DFT results

| compound | symmetry | theory | remark | mean atomic volume [Å³/atom] |
|---|---|---|---|---|
| ZnNi3O4 | Pm-3m, #221 | PET-OMat-S (machine-learned potential) | not the ground state | 9.6 |